DFT results

Formula  Method  d(Rh)_min at the bottom of the step [angstrom]  Adatom Bader charge at the step's foot [e]  Hirshfeld local magnetic moment magnitude at the bottom of the step [μ_B]
single Sn adatom at a densely packed step edge of Rh(100)  GGA-PBEsol  2.70  0.54  0.00